Calculated properties

Compound; Symmetry; Case; Method; Remark; Result
decomposition of surface-bound CHCCHC to surface-bound CCHCC and hydrogen adatom on Ir(100); -; -; harmonic transition-state theory on r2SCAN+rVV10//rev-vdW-DF2; the same calculation in rev-vdW-DF2 missed its lab check on barriers; "log10 of the rate constant of the forward reaction in s⁻¹ at 200 °C 3.5; log10 of the rate constant of the forward reaction in s⁻¹ at 300 °C 5.3; log10 of the rate constant of the forward reaction in s⁻¹ at 400 °C 6.5; log₁₀(k_−1/s⁻¹), reverse step, per site with θ = 1 for each reacting adsorbate, T = 300 °C 6.2"
reactant complex (RC) of the protolysis Ru(NH2)2F3(g) + NH3(g) → Ru(NH2)3F2(g) + HF(g); -; spin doublet; ωB97X-D3(BJ); -; "H-F internuclear distance for the bond formed in going from reactants to products 2.13 Å; Mayer bond order (MBO) of the H–F bond created during the reaction 0.02"
coherently strained Si0.5Ge0.5 on (001) silicon; -; "Ge atom (bonded to 3 Si at 2.42 to 2.49 Å; 2.0 Å from the defect's centre; 0.8 Å into the Si0.5Ge0.5 from the interface) at a Si vacancy (charge -1; spin moment 1 μB; 2.1 Å into the Si0.5Ge0.5 from the interface) in a stack"; PBEsol ΔSCF on HSE06 geometries; "atoms' shifts narrowly missed their lab check; one small model of the interface; the mean of any spin-split line"; Ge 2p BE shift (reference: mean line position inside defect-free Si0.5Ge0.5) -0.79 eV
cubic BN; -; tungsten interstitial, electrically neutral, 1x10^20 defects/cc; PBEsol (partly with r2SCAN force constants) + T-matrix and Boltzmann transport; "the same calculation in r2SCAN missed its lab check; from a small supercell, whose images affect the defect strongly"; "κL reduction at 300 K 83 %; additional thermal resistivity at 300 K 5.5 m K/kW"
Si4O5N2 glass; -; reaction Si-N + HBr → Si-Br + H-N of one molecule with one Si-N bond, product end of the path, representative 1.73 Å Si–N bond, Si with 2 O and 2 N, departing N with 3 Si at 107° and 129° to the bond; r2SCAN+rVV10; "a learned potential made the glass; the attacked bond doesn't fully break"; "q_Bader(attacked Si) 3.11 e; QTAIM charge of the leaving N atom -2.08 e; partial charge (Bader) on the molecule's Br -0.67 e; partial charge (Bader) on the transferred H 0.50 e"
cubic InP; No. 216; oxygen–vacancy complex (O_P–V_In), charge -2, C3v symmetry, local vibrational mode: the 2nd highest of 2, in a phonon gap; RPBE at r2SCAN's lattice; "its lab check passed, but had no case like this; the cell may be too small"; harmonic frequency calculated in the 64-atom host supercell with one k-point 219 cm-1
tetragonal GeO2; -; palladium replacing germanium, lowest-energy configuration for each charge state; HSE06; not checked against measurements; "P_min (q = 0), lowest principal value of the elastic dipole tensor Pij (P > 0 for expansion) 4.2 eV; P2 (q = 0), elastic dipole tensor eigenvalue with P1 ≤ P2 ≤ P3 (positive for expansion) 4.6 eV; largest eigenvalue of the defect force-dipole tensor at charge 0 (positive when the defect expands the lattice) 9.7 eV"
the reaction CH3CH2I* → C2H5* + I* on Ru(0001) precovered with 11.8 F per nm²; -; 1.02 nm² cell; harmonic transition-state theory on RPBE//rev-vdW-DF2; "the layer rearranges into a higher form than its reference, and a lower one may exist; the barrier may be far too high, as the path may not begin at the reactant's lowest pose; only an estimate, as no saddle converged"; log₁₀(k_−1/s⁻¹), reverse step, per site with θ = 1 for each reacting adsorbate, T = 300 °C -0.2
clean TiN(100); -; "C atom (in CO; bonded to O, and to Ti of the surface) of the adsorbed product of the step CCTBA → CO* + C11H10Co2O5* (CCTBA dissociates at its Co-C bond), areal coverage of 0.86 per square nanometer"; r2SCAN+rVV10; the product may have lower forms; "bond length d(C-O) 1.13 Å; C–Ti bond length to the surface 2.18 Å; vertical distance above the highest heavy atom of the adsorbate-free surface 2.1 Å"
wurtzite GaN; -; scandium–fluorine complex (Sc_Ga–F_i), spin-1/2 center with charge 0, near-Cs symmetry; HSE06; this charge is never the stable one; "integrated spin density summed over all F sites 0.07 electrons; integrated spin density summed over all Ga sites -0.01 electrons; integrated spin density summed over all N sites 0.94 electrons; integrated spin density summed over all Sc sites 0.00 electrons"
NH2/NH-terminated β-Si3N4(0001) (6.0 NH2/nm², 6.0 NH/nm²); -; "etch step (*N)SiF3 + H(g) → *N• + SiHF3(g) (H• breaking the last Si-N back bond, from the Si side; once the site has reacted with 2 HF), A_cell = 1.50 nm²"; rev-vdW-DF2//r2SCAN+rVV10; "r2SCAN+rVV10 missed its lab check on barriers; a lower path may exist; any barrier to the etchant's arrival is left out; semilocal DFT tends to lower or remove radicals' barriers; the saddle covers only a later part of the step; the saddle covers only part of the step"; Ea,rev (from adsorbed products) 0.24 eV
monoclinic HfO2; No. 14; titanium–oxygen complex (Ti_Hf–O_i), charge +1, spin 1/2, about C1 symmetry, nucleus: O with 1 O at 1.36 Å and 3 Hf at 2.17 to 2.75 Å, part of the defect and with the most spin; HSE06; -; "Fermi contact hyperfine coupling a_iso of ¹⁷O -45.8 MHz; ¹⁷O anisotropic hfi parameter (A∥ − a)/2 -102 MHz; spin-up minus spin-down electron count in the atom's Voronoi cell 0.550 electrons; integrated s spin density inside the atomic PAW sphere 0.009 electrons; p-orbital spin population in the atom's PAW sphere 0.498 electrons"
wurtzite AlN; -; mercury replacing aluminum, charge 0, spin 1/2, about C3v symmetry, nucleus: N with 3 Al at 1.83 to 1.87 Å and 1 Hg at 2.16 Å, 3.54 Å from the atom with the most spin, mean of 3 alike; HSE06; -; p-orbital spin population in the atom's PAW sphere 0.042 electrons
ordered In0.25Al0.75P; No. 215; chromium interstitial, chemically ordered alloy; HSE06; "a lower state may be missing; this method missed its lab check"; lower limit of the stable charge states 0.00 e
fluorinated anatase TiO2(101), with 5.2 terminal F and 5.2 bridging F per nm²; -; recoil ejection of O from the surface, kick along the outward normal to the O atom, which has 3 O-Ti bonds to the surface and lies 1.99 Å below the highest atom, 1.16 nm² cell at 0 K, one trajectory after a recoil of 11.64 eV; r2SCAN molecular dynamics; -; "kinetic energy of O along the surface normal at t = 61.01 fs 0.48 eV; kinetic energy of O along the surface normal at t = 88.01 fs 0.24 eV"
neutral aqueous hydrolysis of SiF3–OSiH3 (a cluster mimicking SiO2) at the Si–O bond; -; with 1 more explicit water, in pure H2O, adduct-forming associative path; ωB97M-V/SMD//B3LYP-D4; "this method missed its lab check; the change with temperature is unreliable"; "Δ‡G at 80 °C (greatest increase from the reactants or any preceding local minimum) 62.4 kJ/mol; base-10 logarithm of the per-bond Eyring rate (s⁻¹) in neat water at 80 °C 3.6; Δ‡G at 160 °C (greatest increase from the reactants or any preceding local minimum) 75.6 kJ/mol; base-10 logarithm of the per-bond Eyring rate (s⁻¹) in neat water at 160 °C 3.8"